Formula  Symmetry  Case  Method  Remark  Average nearest-neighbor outward relaxation at the defect site [Å]  Maximum host-atom displacement Δr_max [Å]
Mg2GeO4  P-3m1  neutral Mg vacancy (site 2 of 2), 28-atom cell  PBE  -  0.094  0.095
trigonal ordered Cd0.5Hg0.5S0.5Te0.5  P3m1  neutral Cd antisite on the Te site, (0001) biaxial strain ε = +0.8% (indexed on the ordered crystal's axes), 36 atoms per cell  PBEsol  -  0.070  0.191
Zr2As3P  Pm  neutral P vacancy (7-fold site), 24-atom cell  PBE  -  0.031  0.112
monoclinic ordered Ge0.1Si0.9  Cm  neutral vacant Si site (site 9 of 9), 30-site supercell  PBEsol  -  -0.329  0.457
β-magnesium dichloride  P-3m1  neutral vacant Cl site, 27-site supercell  PBE+D3(BJ)  -  -0.042  0.072
trigonal ordered Hf0.5Zr0.5SeTe  P3m1  neutral Zr antisite on the Hf site, 24-site supercell  PBE+D3(BJ)  -  0.019  0.025
TaNbCN  R3m  neutral Ta-on-Nb antisite, 28-atom cell  PBEsol  -  -0.021  0.025
triclinic ordered Sb2Se0.5Te2.5  P1  neutral Se antisite on the Sb site (site 1 of 4), 30-site supercell  PBE  -  0.011  0.344
trigonal Zn6S2Se3Te  P3m1  neutral Se antisite on the S site (site 2 of 2), 36-site supercell  PBEsol  -  0.091  0.109
trigonal ordered Mg0.5Cd0.5S  P3m1  neutral vacant S site (next to 1 Cd and 3 Mg), 36-site supercell  LDA  -  -0.250  0.817
Mo3CrN4  P-6m2  neutral Mo vacancy (site 2 of 2), 32-atom cell  PBE  doubtful  0.001  0.100
triclinic Ge2BiSbTe5  P1  neutral vacant Sb site (site 2 of 2), 36-site supercell  PBEsol  -  0.011  0.579
stumpflite (PtSb)  -  neutral vacant Pt site, 32-site supercell  PBE  -  -0.051  0.200
trigonal In2AlNP2  P3m1  neutral N antisite on the P site (next to 1 Al and 3 In), 24-site supercell  PBEsol  -  -0.280  0.451
AgAl  P3m1  neutral Ag vacancy (site 1 of 4), 32-atom cell  PBEsol  -  -0.028  0.075
orthorhombic CoNiSi2 (cobalt nickel silicide)  Pmn21  neutral vacant Si site (site 2 of 2), (100) biaxial strain ε = -1.5% (indexed on the ordered crystal's axes), 32 atoms per cell  PBEsol  -  -0.018  0.106
TaWS2Se2  P-6m2  neutral W vacancy, 24-atom cell  PBE+D3(BJ)  -  0.054  0.094
monoclinic Ga2Al2BP5  Cm  neutral P antisite on the Ga site (site 2 of 2), 30-site supercell  PBE  -  0.026  0.217
Tl3AsSe3  R3m  neutral Se-on-As antisite, 28-atom cell  r2SCAN  -  0.137  0.183
monoclinic ordered W0.75Mo0.25SeTe  Pm  neutral vacant Te site (site 2 of 4), 24-site supercell  r²SCAN+rVV10  -  -0.064  0.100
orthorhombic Hf4Zr3Sn intermetallic  Pmm2  neutral vacant Zr site (site 3 of 3), 32-site supercell  PBEsol  -  -0.040  0.140
orthorhombic ordered TiGa0.5Al0.5  Pmmm  neutral vacant Ti site, 32-site supercell  PBE  -  -0.031  0.100
BaCdSnH2  P3m1  neutral Sn vacancy, 40-atom cell  PBEsol  -  0.658  0.658
rhombohedral MgScAlO4 (magnesium scandium aluminum oxide)  R3m  neutral Al antisite on the Sc site, 28-site supercell  PBEsol  -  -0.129  0.152
monoclinic PtNi3Si4 (platinum nickel silicide)  Pm  neutral Si antisite on the Ni site (site 3 of 3), 32-site supercell  PBEsol  -  0.045  0.147
rhombohedral ordered In0.625Al0.375P  R3m  neutral vacant In site (site 5 of 5), 48-site supercell  PBEsol  -  -0.268  0.359
rhombohedral MnZnSe2 (manganese zinc selenide)  R3m  neutral vacant Se site (next to 3 Mn and 1 Zn), 28-site supercell  PBEsol  not the ground state  -0.497  0.803
tetragonal Zr2CO  P4/mmm  neutral vacant Zr site (next to 4 C and 2 O), 32-site supercell  r2SCAN  -  0.067  0.081
monoclinic InGa2As3 (indium gallium arsenide)  Cm  neutral vacant In site, 30-site supercell  LDA  -  -0.388  0.483
rhombohedral CdNiO2 (cadmium nickel oxide)  R-3m  neutral vacant Ni site, 32-site supercell  PBEsol  -  0.152  0.180
trigonal BaMg2Bi2 intermetallic  P-3m1  neutral vacant Bi site, (0001)-oriented, in-plane biaxial strain of +1.5%, supercell size 30 atoms  PBE  -  -0.131  0.349
half-Heusler titanium nickel stannide  F-43m  neutral vacant Ti site, 24-site supercell  PBEsol  -  0.053  0.053